{"formula": "ZnAg2Ca3", "sg": "P4/mmm", "case": "(101) surface, 6.9 Å film", "xc": "r2SCAN+SOC", "remark": "doubtful: it includes the strain energy of another functional's geometry", "surface energy [J/m²]": 0.84}
{"formula": "Z phase (CrNbN)", "xc": "HISS", "computed band gap [eV]": 0.00}
{"formula": "TeSe2", "sg": "C2", "xc": "HSE06+D3(BJ)", "computed widest gap near the Fermi level [eV]": 1.228, "computed gap between filled and empty levels [eV]": 1.228}
{"formula": "Ag2Ba", "sg": "Cmmm", "case": "substitutional In on the Ag site (In(Ag)), 1 in 16", "xc": "DFT-r2SCAN", "density of states within about 0.4 eV of the Fermi level [states/eV per atom]": 0.479}
{"formula": "BiKTe2", "sg": "R-3m", "case": "(10-10) surface, 7.8 Å film", "xc": "DFT-r2SCAN", "surface energy [J/m²]": 0.37}
{"formula": "ZGP (ZnGeP2)", "sg": "C2", "xc": "DFT-PBEsol", "shear modulus (Hill average) [GPa]": 50.71, "Young's modulus (Hill average) [GPa]": 126.6, "Poisson's ratio (Hill average)": 0.248, "longitudinal speed of sound in a polycrystal [km/s]": 5.988, "transverse speed of sound in a polycrystal [km/s]": 3.466, "elastic Debye temperature [K]": 424.3, "expt.": "ZnGeP2 (chalcopyrite, I-42d): Debye temperature = 428 K (calorimetric, 0 K value, low-temperature specific heat)"}
{"formula": "ordered Hg0.6Zn0.4Se", "sg": "Cm", "case": "substitutional Bi on the Hg site (Bi(Hg)) (site 2 of 3), 1 in 9", "xc": "DFT-r2SCAN", "mean distance from the doped site to its 4 nearest neighbours [Å]": 2.866, "change in volume per atom [%]": -2.394}
{"formula": "tantalum monophosphide (TaP)", "sg": "I41md", "xc": "DFT-HSE06", "computed gap between filled and empty levels [eV]": 0.124}
{"formula": "In2Al3GaP3As3", "sg": "P1", "xc": "DFT-r2SCAN", "energy of mixing from In2Ga4P3As3 and In2Al4P3As3 in the P1 structure [meV/atom]": 3.751}
{"formula": "Y3PtGa3", "sg": "P-1", "case": "Zn substituting for Ga (next to 1 Ga and 3 Pt), 1 in 12", "xc": "PET-OMAD-S (machine-learned potential)", "substitution energy [eV]": 0.58}
{"formula": "Mo2ZrB4", "sg": "Immm", "xc": "SevenNet-0 (machine-learned potential)", "volume [Å³ per atom]": 10.3}
{"formula": "B-tantalum(V) oxide", "case": "substitutional Ge on the Ta site (Ge(Ta)), 1 in 8", "xc": "revPBE0", "computed gap between filled and empty levels [eV]": 3.088, "net spin moment of the cell [μB]": 1, "largest spin moment on one atom [μB]": 0.823}